Crystal; Space group; System; Method; Work function φ [eV]
tetragonal Fe₂Sc₃Mg; P4/mmm, #123; (110)-oriented surface, 6.6 Å film; HSE; 3.73
hexagonal Sn₃Pd₂Y₃; P6̄2m, #189; (101̄0)-oriented surface, 19.6 Å film; GGA-PBEsol; 3.59
orthorhombic SnCuZr; Pnma, #62; (010)-oriented surface, 4.3 Å film; GGA-PBEsol; 4.29
monoclinic Ti₂NbTe₆; C2/m, #12; 2D sheet, 2 layers; r2SCAN+D3(BJ); 4.80